With DFT (r2SCAN), we obtain for Al$_6$HfLi (111) (space group #225) (slab: large) a ΔE_F* (r2SCAN) of -1.921 eV.
Calculations on Ni$_6$Fe$_5$Ge (space group #71) with DFT (r2SCAN) yield a ρ$_{calc}$ of 8.59 g/cm³, a signed distance to the hull of all other phases (positive above) of 21 meV per atom, an E$_{coh}$ of 4.71 eV per atom and a DOS at E$_F$ of 0.52 per eV per atom.
Calculations on Zr$_2$SiAsPo$_2$ (001) (space group #115) (sites: 1) with RPA, on RPBE's structures yield a ΔE_H* (RPA) of 0.61 eV.
Calculations on SnCdCu$_2$Se$_3$S (space group #8) with DFT (r2SCAN) yield a shear modulus of 23 GPa and a Young's modulus of 61 GPa.
With hybrid DFT (HSE06), we obtain for TlVCl3 (space group P63/mmc) a theoretical energy gap of 3.5 eV.
Calculations on Al$_3$Ba$_3$N$_5$ (space group #2) with hybrid DFT (HSE06) yield a theoretical minimum direct band gap of 2.94 eV.
Calculations on C in an interstitial position in NbSiO$_4$ (space group #141) with DFT (r2SCAN) (remark: with one O atom pushed out of its site, with the framework broken) yield a binding energy E$_b$ of one inserted C atom of -4.16 eV.
Calculations on RbHfF5 (space group Cmce) with DFT (r2SCAN) yield a ρ$_{calc}$ of 5.73 g/cm³, a signed distance to the hull of all other phases (positive above) of -25 meV per atom and an E$_{coh}$ of 5.51 eV per atom.
Calculations on Nb$_2$Mg$_2$CuO$_8$ (space group #15) with DFT (r2SCAN) yield an atomic volume of 11 Å3/atom.
Calculations on LiCu3S3 (space group R3m) with DFT (r2SCAN) yield a magnetic moment of 0.0 μ_B/atom.
With learned potential, on a structure that it relaxed and DFT didn't, we obtain for Cu$_9$CaSi$_2$ (210) (space group #141) a CO adsorption energy from a machine learning potential (structure relaxed with that potential, not DFT) of -0.69 eV.
With DFT (r2SCAN), we obtain for Al$_4$Hf$_2$C$_5$ (space group #166) a bulk modulus B of 198 GPa.